Calculated properties

Crystal & Case & Method & Remark & Electron barrier shift (positive for an increase in effective work function) [eV] \\
\hline
Y_Hf substitution in amorphous HfO$_2$ and amorphous SiO$_2$ stacked between TiN(001) electrodes with 1.7 more O atoms per nm² & 2.6 Å from the electrode surface plane at interface 1 (a-HfO$_2$), coordinated by 1 N + 6 O, 8.6×10¹³ cm⁻² & HSE06 hybrid DFT & one site in one model; includes a wider rearrangement of the stack; only its sign was checked against measurements & -0.09 \\